Calculated properties

anisotropic Eliashberg theory in r2SCAN run on Y2PS (R-3m), spin-orbit: if heavy finished: anisotropic Eliashberg Tc with the r2SCAN functional (incl. SOC correction, if any) = 0.0 K
anisotropic Eliashberg theory in r2SCAN run on Zr8N5 (R-3m) finished: anisotropic Eliashberg Tc with the r2SCAN functional (incl. SOC correction, if any) = 5.9 K
anisotropic Eliashberg theory in r2SCAN run on Sc3TiN4 (Cmmm) finished: anisotropic Eliashberg Tc with the r2SCAN functional (incl. SOC correction, if any) = 1.4 K
anisotropic Eliashberg theory in r2SCAN run on ScPd (Pm-3m) finished: anisotropic Eliashberg Tc with the r2SCAN functional (incl. SOC correction, if any) = 0.0 K
anisotropic Eliashberg theory in r2SCAN run on Ti2Nb2C3 (R-3m), spin-orbit: if heavy finished: anisotropic Eliashberg Tc with the r2SCAN functional (incl. SOC correction, if any) = 0.0 K
anisotropic Eliashberg theory in r2SCAN run on Y8C3O (R-3m) finished: anisotropic Eliashberg Tc with the r2SCAN functional (incl. SOC correction, if any) = 0.0 K
anisotropic Eliashberg theory in r2SCAN run on ScAg5 (C2/m), spin-orbit: if heavy finished: anisotropic Eliashberg Tc with the r2SCAN functional (incl. SOC correction, if any) = 0.0 K
anisotropic Eliashberg theory in r2SCAN run on Cu8In (I4/mmm) finished: anisotropic Eliashberg Tc with the r2SCAN functional (incl. SOC correction, if any) = 0.0 K
anisotropic Eliashberg theory in r2SCAN run on Sc6Mg2N (Fm-3m) finished: anisotropic Eliashberg Tc with the r2SCAN functional (incl. SOC correction, if any) = 0.0 K
anisotropic Eliashberg theory in r2SCAN run on Nb4V2Si5 (Ibam) finished: anisotropic Eliashberg Tc with the r2SCAN functional (incl. SOC correction, if any) = 3.7 K
anisotropic Eliashberg theory in r2SCAN run on LiSc3Rh4 (R-3m) finished: anisotropic Eliashberg Tc with the r2SCAN functional (incl. SOC correction, if any) = 0.0 K
anisotropic Eliashberg theory in r2SCAN run on NiBe4Al (F-43m) finished: anisotropic Eliashberg Tc with the r2SCAN functional (incl. SOC correction, if any) = 0.0 K